Computed values

Q: What does r²SCAN give for LiBa2RuO6 [I4/mmm] (on the lattice of LiSr2RuO6)?
A: The Debye temperature from elastic wave velocities is 468.6 K.

Task: estimate the r²SCAN result for K2AuCuSe2 (potassium gold copper selenide) [C2/m, No. 12].
Answer: Debye temperature from elastic wave velocities 142.2 K